C in Si(001) under Bi at Δμ = −0.89 eV
functional: r2SCAN
surface energy: 1.40 J/m²
mean surface stress: 0.0792 N/m
distance to a phase boundary: 0.088 eV
segregation energy: -0.335 eV